## film of β-K2SO4(001) on tetragonal K2HgO2(101)
r2SCAN+rVV10 results
work of separation: 0.557 J/m²
shortest distance across: 2.63 Å
interface dipole: 0.178 eV

## Fd-3m Ge(111) on C2/c PrNbO4(110), fit 2
r2SCAN+rVV10 results
work of separation: 0.962 J/m²
shortest distance across: 1.86 Å
interface dipole: 2.44 eV

## film of hexagonal InN(11-20) on zinc-blende AlSb(110)
r2SCAN+rVV10 results
work of separation: 1.67 J/m²
shortest distance across: 1.78 Å
interface dipole: -0.182 eV

## film of tetragonal InGaSb2(100) [zincblende (110)] on cubic K2O(110)
r2SCAN+rVV10 results
work of separation: 1.15 J/m²
shortest distance across: 1.87 Å
interface dipole: 3.76 eV

## film of trigonal CdAs2O6(10-11) on cubic K2Se(110)
r2SCAN+rVV10 results
work of separation: 0.807 J/m²
shortest distance across: 2.43 Å
interface dipole: 2.36 eV

## R-3m CuRhO2(01-12) on I4/mcm Ba3TiS5(001)
r2SCAN+rVV10 results
work of separation: 1.11 J/m²
shortest distance across: 2.39 Å
interface dipole: -0.486 eV

## film of fcc Ag(100) on tetragonal Ba2PbO4(001)
r2SCAN+rVV10 results
remark: this method failed a lab check: work of separation
work of separation: 0.704 J/m²

## film of L10 NbIr(101) on cubic BaZrO3(100), fit 3
r2SCAN+rVV10 results
remark: this method failed a lab check: work of separation
work of separation: 2.29 J/m²

## I4/m Nb5Te4(100) on Fd-3m Y2Ti2O7(110)
r2SCAN+rVV10 results
remark: this method failed a lab check: work of separation
work of separation: 0.749 J/m²

## film of orthorhombic IrSi(101) on fcc Cu(111), fit 3
r2SCAN+rVV10 results
work of separation: 3.54 J/m²
shortest distance across: 2.23 Å
contact potential: 0.216 eV

## Co(0001) on BaSO4(001)
r2SCAN+rVV10 results
remark: this method failed a lab check: a work of adhesion's change between two substrates
work of separation: 0.520 J/m²
work of adhesion (at most twice the metal's surface energy): 0.516 J/m²
contact angle: 143 degrees

## film of trigonal MgCl2(0001) on tetragonal CuGaS2(101)
r2SCAN+rVV10 results
work of separation: 0.170 J/m²
shortest distance across: 3.37 Å
interface dipole: -0.0738 eV

## film of hexagonal Ti2InN(0001) on orthorhombic KNbO3(010)
r2SCAN+rVV10 results
remark: this method failed a lab check: work of separation
work of separation: 2.58 J/m²

## film of orthorhombic SrSn(001) on cubic Rb2S(111), fit 2
r2SCAN+rVV10 results
remark: this method failed a lab check: work of separation
work of separation: 0.489 J/m²

## film of orthorhombic YSi(010) on orthorhombic Ag3Sn(021)
r2SCAN+rVV10 results
work of separation: 1.80 J/m²
shortest distance across: 2.57 Å
contact potential: -1.95 eV

## Pnma Ni2Si(001) on C2/m Ga4GeO8(001)
r2SCAN+rVV10 results
remark: this method failed a lab check: work of separation
work of separation: 1.77 J/m²